Simulation summary

1. Si-N-O glass (40 at.% N and 20 at.% O, balance Si), Si-site Ba (Ba_Si), mean value for the sites sampled: hybrid DFT (HSE06) (remark: this method failed its lab check in oxides; a learned potential made the glass; the carrier often lies away from the defect) transition level (0/2-) above Ev 1.60 eV, transition level (0/2-) below Ec 3.09 eV
2. diamond cubic Si in Fd-3m, H on Si's site: hybrid DFT (HSE06) zero-phonon line energy E_ZPL for capture of an electron by the defect with charge +1 0.79 eV, Franck–Condon shift for electron capture at charge +1 0.17 eV, mean phonon energy ħω for electron capture at q = +1 36 meV, PL peak position for radiative electron capture by the +1 charge state 0.62 eV, emission bandwidth at room temperature for electron capture by a center of charge +1 0.24 eV
3. In3SbS6 in P21/m: r²SCAN + spin-orbit coupling intrinsic thermopower along the second most conductive direction at 900 K -347 μV K⁻¹
4. Sc4Co2CuZn in R-3m: r²SCAN + spin-orbit coupling magnetocrystalline anisotropy constant -0.0049 MJ/m³, magnetocrystalline energy -0.0021 meV per magnetic atom
5. orthorhombic Zn₂PtCa₃ in Pnma: DFT (r2SCAN) EFG tensor eigenvalue Vzz for Pt 15.2 ×10²¹ V/m², asymmetry parameter of the electric field gradient at Pt 0.34
6. monoclinic ZnIrZr₂ in P2₁/m, Ir-193 Mossbauer data: DFT (r2SCAN) nuclear quadrupole splitting of Ir 4.76 mm/s, EFG tensor eigenvalue Vzz for Ir 30.7 ×10²¹ V/m², asymmetry parameter of the electric field gradient at Ir 0.19
7. cubic Pd₂Zr₄O in Fd3̄m: DFT (r2SCAN) plasma frequency 1.49 eV, root-mean-square Fermi velocity 1.61 ×10⁵ m/s, product of resistivity and mean free path 38.5 ×10⁻¹⁶ Ω m²
8. Hf4AuInC2 in P-6m2, 197Au Mössbauer spectrum: DFT (r2SCAN) nuclear quadrupole splitting of Au -4.53 mm/s, EFG tensor eigenvalue Vzz for Au -42.7 ×10²¹ V/m², asymmetry parameter of the electric field gradient at Au 0.00
9. orthorhombic PtBiAgTe₃ in Pnma: r²SCAN+rVV10 EFG tensor eigenvalue Vzz for Pt 17.2 ×10²¹ V/m², asymmetry parameter of the electric field gradient at Pt 0.40
10. rhombohedral IrCoTe₆ in R3̄, Ir-193 Mossbauer data: DFT (r2SCAN) nuclear quadrupole splitting of Ir -0.28 mm/s, EFG tensor eigenvalue Vzz for Ir -1.84 ×10²¹ V/m², asymmetry parameter of the electric field gradient at Ir 0.00
11. Te₀.₇₉Ga₀.₂₁ glass: DFT (r2SCAN) εs 26.942
12. tetragonal TaP (001) on monoclinic Ta₂Se₃ (101̄): r²SCAN+rVV10 (remark: the work of separation and contact potential missed their lab checks) work of separation 0.83 J m⁻², work function of TaP minus that of Ta₂Se₃ -0.19 eV
13. orthorhombic InAuGeS₃ in Cmcm, Au-197 Mossbauer data: DFT (r2SCAN) nuclear quadrupole splitting of Au -4.57 mm/s, EFG tensor eigenvalue Vzz for Au -43.0 ×10²¹ V/m², asymmetry parameter of the electric field gradient at Au 0.11
14. Co3C in Pnma: r²SCAN + spin-orbit coupling orbital contribution to the C magnetic moment with spins oriented along the a axis -0.001 μB, μ_orb of C (spins ∥ b) -0.002 μB
15. inverse spinel Mg2SnO4 in Imma, holes: HSE06 + spin-orbit coupling thermopower at 900 K for a doping level of 1e+18 cm⁻³ 884 μV K⁻¹, thermopower at 900 K for a doping level of 1e+19 cm⁻³ 686 μV K⁻¹, thermopower at 900 K for a doping level of 1e+20 cm⁻³ 488 μV K⁻¹, thermopower at 900 K for a doping level of 1e+21 cm⁻³ 289 μV K⁻¹
16. tetragonal Ca₂Ba₂As₂O in I4/mmm: r²SCAN + spin-orbit coupling (remark: The undoped crystal's own electrons and holes change the coefficient by 10 μV/K or more up to 10¹⁸ per cm³ at 900 K, and the second set's often at heavier doping and lower temperature too. Those values hang on the gap, and on giving electrons and holes the same relaxation time. r2SCAN usually makes a gap too narrow. HSE06 gives these bands a gap of 0.97 eV) intrinsic σ/τ along the a axis at room temperature 2.3e-06 ×10¹⁸ per Ω m s, conductivity-to-relaxation-time ratio (undoped, c direction, 300 K) 3.3e-07 ×10¹⁸ per Ω m s
17. triclinic Ir₂NiCo₂ in P1̄: r²SCAN + spin-orbit coupling nickel orbital moment m_orb for the [0 1 0.46] spin direction 0.028 μB, nickel orbital moment m_orb for the [1 0.31 −0.21] spin direction 0.036 μB
18. Cmcm ZrSi2(010) on Pna21 MgSiN2(010): r²SCAN+rVV10 dipole potential step across the interface 1.18 eV
19. cubic IrSrSi in P2₁3, Ir-193 Mossbauer data: DFT (r2SCAN) nuclear quadrupole splitting of Ir 4.00 mm/s, EFG tensor eigenvalue Vzz for Ir 25.9 ×10²¹ V/m², asymmetry parameter of the electric field gradient at Ir 0.00
20. monoclinic Sn₃In₂S₇ in P2₁/m: HSE06 + spin-orbit coupling intrinsic thermopower along the second most conductive direction at 600 K 90 μV K⁻¹, intrinsic thermopower along the second most conductive direction at 900 K 27 μV K⁻¹
21. monoclinic La₂SiO₅ in C2/c, electron carriers: r²SCAN + spin-orbit coupling thermopower at 600 K for a doping level of 1e+21 cm⁻³ -15 μV K⁻¹
22. monoclinic Au₂La₃Ge₂ in C2/m: DFT (r2SCAN) EFG tensor eigenvalue Vzz for Au 35.7 ×10²¹ V/m², asymmetry parameter of the electric field gradient at Au 0.36, magnitude of e²qQ/h at the Au site 473 MHz, highest nuclear quadrupole resonance frequency of gold 241 MHz
23. orthorhombic AuNi₂Fe in Pmmm: r²SCAN + spin-orbit coupling magnetocrystalline anisotropy constant 0.57 MJ/m³, magnetocrystalline energy 0.061 meV per magnetic atom, anisotropy field 1.4 T, hardness parameter κ 0.82, theoretical (BH)_max 214 kJ/m³
24. tetragonal Ga₂RuNi₉ in P4/mmm: DFT (r2SCAN) spin stiffness D 854 meV Å², exchange stiffness constant Aex 15 pJ/m